Computed values

1. monoclinic Co₅Pt₂ (space group C2/m): PET-OMat-S (machine-learned potential) formation energy -0.06 eV per atom
2. trigonal YAl₃B₂N₆ (space group P3m1), pressure: 10 GPa: GLLB-SC theoretical smallest direct gap 3.533 eV
3. monoclinic TiSnS₂Se₂ (space group Cm), under uniaxial strain of -1.6% in the [010] direction: TM density of states within about 0.2 eV of the Fermi level 0.198 states/eV per atom
4. triclinic Sn₃Ge₃Cl₁₆ (space group P1): rVV10 hole mass (harmonic mean over directions) 1.506 m_e